Computed values

According to HSE, Si on the Ga site (Si_Ga) (4-fold site) in Au4 Ba2 Ga3 Zn1 (space group #21) (1-in-9 replacement) has a substitution energy of 0.22 eV.
According to r²SCAN, Ge substituting for Al (site 2 of 2) in MnFeAl2 (space group I-4m2) (1 in 18) has a substitution energy of 0.53 eV.
At the LDA level, As on the P site (As_P) in lacroixite (NaAlPO4F) (1-in-4 replacement) (remark: doubtful: it includes the strain energy of another functional's geometry) shows a substitution energy of 4.14 eV.
According to HSE, Ta on the La site (Ta_La) in double perovskite MgLa2GeO6 (1-in-6 replacement) has a substitution energy of 4.50 eV.
At the r²SCAN level, Al on the Sn site (Al_Sn) in Ag2 Mn1 S4 Sn1 (space group #82) (1-in-4 replacement) shows a substitution energy of -1.33 eV.
According to HSE, Na on the Sn site (Na_Sn) (3-fold site) in O4 Sn3 (space group #14) (1-in-12 replacement) (remark: doubtful: it includes the strain energy of another functional's geometry) has a substitution energy of 1.20 eV.
According to LDA, As on the Si site (As_Si) (next to 3 Ge and 1 Si) in ordered Ge0.75Si0.25 (space group #5) (1-in-6 replacement) (remark: doubtful: it includes the strain energy of another functional's geometry) has a substitution energy of 0.29 eV.
At the r²SCAN+D3(BJ)-ATM level, Na on the Sr site (Na_Sr) (10-fold site) in O5 Sr3 Ti1 (space group #140) (1-in-12 replacement) shows a substitution energy of 4.24 eV.
According to r²SCAN+rVV10, S on the N site (S_N) (site 2 of 3) in Ca2 Mo1 N3 (space group #2) (1-in-18 replacement) (remark: doubtful: it includes the strain energy of another functional's geometry) has a substitution energy of 0.53 eV.
At the GGA-PBEsol level, Ga on the Si site (Ga_Si) in Ag2 Si1 Sr1 Te4 (space group #23) (1-in-4 replacement) shows a substitution energy of -0.73 eV.
At the LDA level, Y substituting for Nb in Li3NbO4 (space group I-43m) (1 in 4) (remark: doubtful: it includes the strain energy of another functional's geometry) shows a substitution energy of 5.20 eV.
At the GGA-PBEsol level, Al on the Zn site (Al_Zn) (site 2 of 2) in Bi1 Pd12 Zn3 (space group #123) (1-in-6 replacement) shows a substitution energy of -1.30 eV.